Simulation summary

formula; system; theory; remark; result
an extra Au atom in amorphous Ta50C25N25; relaxed from the largest voids, mean over sites; PBEsol on r2SCAN geometries; "the same calculation in r2SCAN missed its lab check; a learned potential made the glass; other atoms move most in some hops; single hops understate the barrier to diffusion"; "barrier of the easiest single hop 2.01 eV; solution energy at the easiest hop's saddle (against bulk Au) 3.15 eV"
excess Rh atom in non-crystalline MoN; initial guess: largest voids, structure relaxed, mean across sites; r2SCAN meta-GGA; "this method missed its lab check; a learned potential made the glass; the glass settled further at some sites; some hops end in hardly any well; single hops understate the barrier to diffusion"; "barrier of the easiest single hop 1.13 eV; solution energy at the easiest hop's saddle (against bulk Rh) 1.94 eV"